Simulation summary

1. amorphous InGaZnO4 of low density (5.53 g/cm³), Ga atom (bonded to 4 O; 3.02 Å from the defect) at interstitial H (charge +1; as a hydroxyl; nearest metals In at 2.5 Å, Zn at 2.6 Å, In at 2.6 Å, Zn at 2.7 Å and Ga at 2.9 Å): r²SCAN (remark: such values missed their lab check; a learned potential made the glass; includes a lasting rearrangement of the glass) quadrupole coupling C_Q of ⁷¹Ga 19.6 MHz, field-gradient asymmetry η 0.63
2. a-InGaZnO (In:Ga:Zn = 1:2:1), Ga atom (bonded to 4 O at 1.81 to 1.92 Å), defect-free, quenched sample 1: LAK on r2SCAN geometries (remark: such values missed their lab check; a learned potential made the glass; the sign means little, as η is near 1) quadrupole coupling C_Q of ⁷¹Ga 20.7 MHz
3. amorphous Ga2O3, Ga atom (bonded to 5 O; 3.97 Å from the defect) at an O vacancy (charge +2; the missing O was bonded to 3 Ga; nearest metals Ga at 2.1 Å, Ga at 2.1 Å, Ga at 2.3 Å, Ga at 2.7 Å and Ga at 3.1 Å): r²SCAN (remark: such values missed their lab check; a learned potential made the glass) quadrupole coupling C_Q of ⁷¹Ga 27.7 MHz, field-gradient asymmetry η 0.15
4. amorphous In-Ga-Zn oxide (In:Ga:Zn = 2:3:1), Ga atom (neighbours O at 1.84, 1.84, 1.86 and 1.87 Å; nearest metal Ga at 2.91 Å; 2.25 Å from the defect) at an O vacancy (charge +2; the missing O was bonded to 1 In and 2 Ga; nearest metals Ga at 2.2 Å, In at 2.3 Å, Ga at 2.4 Å, Ga at 3.4 Å and Zn at 3.5 Å): LAK on r2SCAN geometries (remark: such values missed their lab check; a learned potential made the glass) quadrupole coupling C_Q of ⁷¹Ga 24.7 MHz, field-gradient asymmetry η 0.42
5. amorphous In-Ga-Zn oxide (In:Ga:Zn = 3:1:2), Ga atom (with a share of the trapped electrons; neighbours O at 1.88, 1.89 and 1.94 Å; nearest metal Zn at 2.75 Å; 1.46 Å from the defect) at an O vacancy (charge 0; the missing O was bonded to 2 In, 1 Ga and 1 Zn; nearest metals Ga at 1.5 Å, In at 1.9 Å, Zn at 2.0 Å, In at 2.6 Å and Ga at 3.0 Å): LAK on r2SCAN geometries (remark: such values missed their lab check; a learned potential made the glass) quadrupole coupling C_Q of ⁷¹Ga 11.8 MHz, field-gradient asymmetry η 0.76
6. a-InGaZnO (In:Ga:Zn = 1:3:2), Ga atom (bonded to 4 O; 2.37 Å from the defect) at an O vacancy holding one H (charge -1; as H on metal; the missing O was bonded to 1 In, 1 Ga and 2 Zn; nearest metals Zn at 1.4 Å, Ga at 1.6 Å, Zn at 2.3 Å, In at 2.4 Å and Ga at 3.4 Å): LAK on r2SCAN geometries (remark: such values missed their lab check; a learned potential made the glass; it may ionize in a larger cell; metals trap two of the electrons, and in HSE06 such forms are almost never as stable as charge +1) quadrupole coupling C_Q of ⁷¹Ga -25.5 MHz
7. amorphous In-Ga-Zn oxide (In:Ga:Zn = 3:1:1), Ga atom (bonded to 5 O; 3.38 Å from the defect) at interstitial H (charge -1; as a hydroxyl; nearest metals Ga at 2.5 Å, In at 2.7 Å, In at 3.0 Å, In at 3.0 Å and In at 3.3 Å): LAK on r2SCAN geometries (remark: such values missed their lab check; a learned potential made the glass; it may ionize in a larger cell; metals trap two of the electrons, and in HSE06 such forms are almost never as stable as charge +1; includes a lasting rearrangement of the glass) quadrupole coupling C_Q of ⁷¹Ga -11.5 MHz